r²SCAN+rVV10 run on Im-3m Nb(100) on P21/c La2SiO5(100) (remark: this method failed a lab check: work of separation) finished: interfacial work of separation = 1.65 J m-2
r²SCAN+rVV10 run on AuSn(101̄1) on a Ti₈C₅(011̄2) substrate finished: interfacial work of separation = 2.55 J m-2, closest atomic contact across the interface = 2.27 Å, ΔΦ (AuSn relative to Ti₈C₅) = 0.69 eV
r²SCAN+rVV10 run on Pnma PtGe(101) on R-3m Bi3Se4(0001) finished: interfacial work of separation = 1.11 J m-2, closest atomic contact across the interface = 2.54 Å, ΔΦ (PtGe relative to Bi₃Se₄) = 0.28 eV
r²SCAN+rVV10 run on Cu(111) on a Nd₂O₂Se(0001) substrate (remark: this method failed a lab check: work of separation) finished: interfacial work of separation = 1.12 J m-2